DFT results

Task: estimate the r²SCAN result for Sr6ScGa(BO3)6 (space group R-3).
Answer: r2SCAN electronic dielectric constant 3.12

Task: estimate the DD-r²SCANH with spin-orbit coupling result for Mg2NbN3 (space group P21/c).
Answer: theoretical band gap Eg 2.44 eV